## CMg3Te (space group Pm-3m), neutral H interstitial defect (H_i), simulation box of 35 atoms
DFT-PBEsol results
largest shift of a host atom: 0.221 Å

## CuAgAl2Se4 (space group I-4)
DFT-PBEsol results
mean electron mass: 0.11 electron masses